Simulation summary

According to r²SCAN, triclinic ordered Hf0.875Zr0.125N (P-1) has a lattice constant a of 3.206 Å, a unit-cell parameter b of 7.169 Å and a lattice parameter c of 8.480 Å.
At the MS0 level, CsCl-type cobalt monosilicide shows an electronic DOS in a window of about ±0.4 eV centered on the Fermi energy of 0.190 states/eV per atom, a spin polarization near the Fermi level of 0.23 % and a maximum local spin moment of 0.965 μB.
At the HSE06 level, the (100) surface of Li2AgAsS4 (I-42m) (8.3 Å film) shows a ⟨d_NN⟩ of 2.236 Å, a geometric slab thickness excluding atomic radii of 8.390 Å and a separation of the closest pair of atoms of 2.123 Å.
According to OFR2, orthorhombic BaInAs (Pnma) has an electronic DOS in a window of about ±0.4 eV centered on the Fermi energy of 0.218 states/eV per atom.
According to PBEsol+DMFT, monoclinic Pd4TeSe3I8 (Cm) has a maximum dynamically screened moment of a d shell in the paramagnetic state of 0.027 μB, a max. instantaneous d moment of 0.793 μB and a quasiparticle mass enhancement of 1.021.
According to PBEsol, substitutional Ga on the Al site in tetragonal FeAlGe (P4_2/mmc) (doped with 12.5% gallium) has an electronic DOS in a window of about ±0.4 eV centered on the Fermi energy of 0.679 states/eV per atom.
At the optB88-vdW level, tetragonal Ti2MoSb (P4/mmm) (remark: doubtful: it includes the strain energy of another functional's geometry) shows a formation enthalpy of -0.25 eV per atom.
According to PBE0-1/3, a neutral Sc vacancy (3-fold site) in Sc4N2Se3 (C2/m) (27-atom cell) (remark: doubtful) has a theoretical largest eigenvalue gap in the neighborhood of the Fermi level of 1.872 eV.
At the vdW-DF2 level, orthorhombic In3NAsSb (Imm2) shows an electronic DOS in a window of about ±0.4 eV centered on the Fermi energy of 0.231 states/eV per atom.
According to vdW-DF-cx, an orthorhombic RuIrCo3(010) slab (Imm2) (3.5 Å slab) has a net magnetic moment μ of 0.93 μB per atom.
According to PBEsol, substitutional Co on the Ni site in triclinic Y3NiAl3 (P-1) (1 in every 4 substituted) has an electronic DOS in a window of about ±0.4 eV centered on the Fermi energy of 0.841 states/eV per atom.
According to LDA, trigonal RbGaSbH (P3m1) has a reciprocal of the direction-averaged inverse hole effective mass of 0.085 m_e.
According to PBEsol, a neutral Br vacancy in a sheet of LuH2Br (vs. pure elements, 32 atoms/cell) has an E_f of 3.70 eV.
At the vdW-DF2 level, substitutional Hf on the Sc site (next to 5 Br and 1 Co) in rhombohedral Sc7CoBr12 (R-3) (doped with 7.14% hafnium) shows a total magnetization of the cell of 1.006 μB and a maximum local spin moment of 0.413 μB.
According to r²SCAN, a thin film exposing the (101) face of Ag6Al (t_film ≈ 9 Å, surface ∥ parent {771}_cubic, outermost Ag → Au) (remark: doubtful) has an electronic DOS in a window of about ±0.2 eV centered on the Fermi energy of 0.288 states/eV per atom.
According to HISS, a neutral Mo vacancy in a sheet of CoTeMoO6 (36-site supercell) (remark: not the ground state) has a theoretical largest eigenvalue gap in the neighborhood of the Fermi level of 3.910 eV, a theoretical highest occupied to lowest unoccupied eigenvalue gap of 3.910 eV, a total magnetization of the cell of 14 μB and a maximum local spin moment of 2.740 μB.